Simulation summary

With r²SCAN, we obtain for Mo2SmO7F (space group P2/c, #13) a shortest Mo–O bond length of 1.70 Å and a shortest Sm–F bond length of 2.21 Å. Calculations on AgSiP (space group R3m, #160) with r2SCAN shifted to the HSE06 gap yield a static index of refraction (electronic only) of 3.33, a high-frequency relative permittivity of 11.1, an index of refraction n for 589 nm light of 4.00, a long-wavelength birefringence of 0.111, a 589 nm birefringence of 0.342 and an E_onset (direct absorption, α = 1/μm) of 1.72 eV.